CuAu-type InGaAs₂, beryllium–sulfur complex (Be_Ga–S_As), In and Ga in alternate (001) planes (the real alloy is mostly random), charge 0, atom: S with 1 Be at 2.31 Å, 1 Ga at 2.51 Å and 2 In at 2.64 Å, part of the defect by PBEsol ΔSCF on r²SCAN geometries (remark: such values missed their lab check, which had only other elements; one k-point can split like atoms by about 0.3 eV) -> core-level S 2p binding-energy shift (relative to S on As's site at charge +1) -0.21 eV
amorphous SiO₂ film on a monolayer of MoS₂, S atom (bonded to 3 Mo at 2.37 to 2.38 Å; 2.8 Å from the defect's centre; 1.5 Å into the monolayer MoS2 from the interface) at an S vacancy with added 2 F (charge -1; spin moment 1 μB; 0.7 Å into the monolayer MoS2 from the interface) in a stack by PBEsol ΔSCF on HSE06+D3(BJ) geometries (remark: atoms' shifts narrowly missed their lab check; one small model of the interface; the mean of any spin-split line; includes a wider rearrangement of the stack; atoms move off their sites) -> core-level S 2p binding-energy shift (relative to the same atom without the defect) -0.30 eV
sphalerite (zinc sulfide), vacancy–hydrogen complex (V_Zn–Hᵢ), charge -1, atom: S with 3 Zn at 2.26 to 2.27 Å, 2.2 Å from the defect by PBEsol ΔSCF on r²SCAN geometries (remark: such values missed their lab check, which had only other elements) -> core-level S 2p binding-energy shift (relative to the perfect crystal) -1.08 eV
beta-Ga2O3 (C2/m), Be on Ga's site next to S on O's site, charge +3, on the O site with 4 Ga at 1.87 to 2.07 Å and the Ga site with 6 O at 1.94 to 2.07 Å, atom: S with 2 O at 1.58 to 1.59 Å, 1 Be at 2.12 Å and 1 Ga at 2.48 Å, part of the defect by r²SCAN ΔSCF (remark: such values missed their lab check, which had only other elements) -> core-level S 2p binding-energy shift (relative to S on O's site at charge 0) 5.67 eV, initial-state part of the S 2p shift (relative to S on O's site at charge 0) 5.36 eV, final-state (screening) part of the S 2p shift (relative to S on O's site at charge 0) 0.31 eV
monoclinic hafnium oxide (P2₁/c), barium–sulfur complex (Ba_Hf–S_O), charge -2, on the O site with 3 Hf at 2.04 to 2.14 Å, atom: S with 4 Hf at 2.40 to 3.22 Å, 9 O at 2.63 to 3.07 Å and 1 Ba at 2.87 Å, part of the defect by r²SCAN ΔSCF (remark: such values missed their lab check, which had only other elements) -> core-level S 2p binding-energy shift (relative to S on O's site at charge 0) -0.61 eV, initial-state part of the S 2p shift (relative to S on O's site at charge 0) -0.56 eV, final-state (screening) part of the S 2p shift (relative to S on O's site at charge 0) -0.05 eV
indium phosphide, cadmium–sulfur complex (Cd_In–S_P), charge 0, atom: S with 3 In at 2.60 Å and 1 Cd at 2.70 Å, part of the defect by r²SCAN ΔSCF (remark: such values missed their lab check, which had only other elements; one k-point can split like atoms by about 0.3 eV) -> core-level S 2p binding-energy shift (relative to S on P's site at charge +1) -0.42 eV, initial-state part of the S 2p shift (relative to S on P's site at charge +1) -0.46 eV, final-state (screening) part of the S 2p shift (relative to S on P's site at charge +1) 0.04 eV
diamond-cubic Ge (Fd-3m), C on Ge's site next to S on Ge's site, at the measured lattice, charge 0, atom: S with 3 Ge at 2.40 Å, part of the defect by HSE06 ΔSCF on r²SCAN geometries (remark: such values missed their lab check, which had only other elements; one k-point can split like atoms by about 0.3 eV) -> core-level S 2p binding-energy shift (relative to S on Ge's site at charge 0) 0.25 eV
amorphous HfO₂ film on a monolayer of WS₂, S atom (bonded to 3 W at 2.38 to 2.39 Å; 3.0 Å from the defect's centre; 1.6 Å into the monolayer WS2 from the interface) at an O dangling bond (backed by two Hf) with Cl in place of the O (charge 0; 1.0 Å into the amorphous HfO2 from the interface) in a stack by PBEsol ΔSCF on HSE06+D3(BJ) geometries (remark: atoms' shifts narrowly missed their lab check; one small model of the interface) -> core-level S 2p binding-energy shift (relative to the same atom without the defect) -0.11 eV, initial-state part of the S 2p shift (relative to the same atom without the defect) -0.12 eV, final-state (screening) part of the S 2p shift (relative to the same atom without the defect) 0.01 eV
aluminum nitride, germanium–sulfur complex (Ge_Al–S_N), charge 0, atom: S with 3 Al at 2.22 to 2.25 Å and 1 Ge at 2.49 Å, part of the defect by r²SCAN ΔSCF (remark: such values missed their lab check, which had only other elements) -> core-level S 2p binding-energy shift (relative to S on N's site at charge +1) -0.76 eV, initial-state part of the S 2p shift (relative to S on N's site at charge +1) -0.55 eV, final-state (screening) part of the S 2p shift (relative to S on N's site at charge +1) -0.21 eV
amorphous Al₂O₃ film on a monolayer of MoS₂, S atom (bonded to 1 O at 1.51 Å and 3 Mo at 2.36 to 2.40 Å; 1.5 Å from the defect's centre; 1.4 Å into the monolayer MoS2 from the interface) at an O dangling bond (backed by two Al) (charge +1; 0.1 Å into the amorphous Al2O3 from the interface) in a stack by PBEsol ΔSCF on HSE06+D3(BJ) geometries (remark: atoms' shifts narrowly missed their lab check; one small model of the interface; includes a wider rearrangement of the stack; atoms move off their sites; the defect has rebonded away from its first site) -> core-level S 2p binding-energy shift (relative to the same atom without the defect) 2.60 eV, initial-state part of the S 2p shift (relative to the same atom without the defect) 2.42 eV, final-state (screening) part of the S 2p shift (relative to the same atom without the defect) 0.18 eV
molybdenite (molybdenum disulfide) (P6₃/mmc), fluorine–titanium complex (F_S–Ti_Mo), 2H polytype, at the measured lattice, charge -1, atom: S with 1 Ti at 2.39 Å and 2 Mo at 2.41 to 2.42 Å, 2.4 Å from the defect by r²SCAN ΔSCF (remark: such values missed their lab check, which had only other elements) -> core-level S 2p binding-energy shift (relative to the perfect crystal) -0.91 eV, initial-state part of the S 2p shift (relative to the perfect crystal) -0.94 eV, final-state (screening) part of the S 2p shift (relative to the perfect crystal) 0.03 eV
diamond (carbon), sulfur–sulfur complex (S_C–S_C), charge -2, atom: S with 7 C at 1.67 to 2.11 Å and 1 S at 2.34 Å, part of the defect by HSE06 ΔSCF on r²SCAN geometries (remark: such values missed their lab check, which had only other elements; one k-point can split like atoms by about 0.3 eV) -> core-level S 2p binding-energy shift (relative to S on C's site at charge +2) -7.93 eV